DFT results

Compound, Space group, Case, Method, Remark, Surface energy σ [J/m2]
(100)-oriented F2RuY2 surface, I4/mmm, thickness t = 12.2 Å, DFT-PBEsol, -, 1.19
(100)-oriented Fr2I4Sn surface, I4/mmm, thickness t = 12.3 Å, r2SCAN+SOC, doubtful: it includes the strain energy of another functional's geometry, 0.06
(100)-oriented La5PSb4 surface, I4/mmm, thickness t = 9.0 Å, DFT-r2SCAN, -, 0.97
(10-11)-oriented In4PdPt2 surface, R-3m, thickness t = 3.6 Å, DFT (LDA), doubtful: it includes the strain energy of another functional's geometry, 1.01
(110)-oriented AuInScZn surface, F-43m, thickness t = 4.7 Å, DFT-HSE06, doubtful: it includes the strain energy of another functional's geometry, 0.92
(010)-oriented Fe2Ni4Pt surface, Cm, thickness t = 5.1 Å, DFT-HSE06, doubtful: it includes the strain energy of another functional's geometry, 2.00
(101)-oriented AgY3Zn2 surface, P4/mmm, thickness t = 10.1 Å, HISS, doubtful: it includes the strain energy of another functional's geometry, 1.40
YRhAu2, I-4m2, "(100) surface, 10.4 Å film", DFT-PBEsol, -, 1.53
(101)-oriented Si2Ta2W surface, P4/mbm, thickness t = 12.4 Å, optB88-vdW, doubtful: it includes the strain energy of another functional's geometry, 2.43
(100)-oriented Ag2Cl3Na surface, I4/mmm, thickness t = 7.8 Å, PET-OMAD-S+D3(BJ) (machine-learned potential), -, 0.58
(10-10)-oriented Ag3Cu surface, R-3m, thickness t = 8.1 Å, DFT-HSE06, doubtful: it includes the strain energy of another functional's geometry, 0.88
(11-20)-oriented rhombohedral sodium azide surface, -, thickness t = 10.9 Å, DFT-HSE06, -, 0.20
Mg2NiGa3, Cmcm, "(010) surface, 4.2 Å film", vdW-DF2, doubtful: it includes the strain energy of another functional's geometry, 0.69
(100)-oriented NbRh surface, Pmma, thickness t = 20.4 Å, DFT-HSE06, doubtful: it includes the strain energy of another functional's geometry, 2.22
MgTiO3 (magnesium titanate), P-1, "(100) facet, thickness t = 10.0 Å", PBEsol+U, doubtful: it includes the strain energy of another functional's geometry, 0.92
(110)-oriented Bi4SbY5 surface, I4/m, thickness t = 13.9 Å, MACE-MPA-0 (machine-learned potential), -, 0.74
GdLuO3, Pnma, "(001) surface, 11.2 Å film", DFT-PBEsol, -, 1.32
(100)-oriented Mo2NiRh surface, I4/mmm, thickness t = 7.5 Å, MACE-MPA-0 (machine-learned potential), -, 2.53
BaScAu, P4/nmm, "(100) surface, 14.5 Å film", DFT-r2SCAN, -, 0.73
(110)-oriented Cu2Pt3W surface, P4/mmm, thickness t = 7.8 Å, PET-OMAD-S (machine-learned potential), -, 2.36
(0001)-oriented Au2CaPd3 surface, R-3m, thickness t = 7.0 Å, AM05, doubtful: it includes the strain energy of another functional's geometry, 1.23
(010)-oriented B2Ni5Zr surface, Immm, thickness t = 15.2 Å, DFT-PBEsol, -, 2.74
(001)-oriented Co2InY surface, Pmma, thickness t = 7.1 Å, MACE-MPA-0 (machine-learned potential), -, 0.72
(100)-oriented BaBiLi surface, P4/nmm, thickness t = 14.9 Å, WC, doubtful: it includes the strain energy of another functional's geometry, 0.70